{"compound": "Co3NiSi8", "space_group": "C2/m", "system": "+1% uniaxial strain along [010]", "method": "PET-OMAD-S (machine-learned potential)", "V/N [Å^3/atom]": 12.6}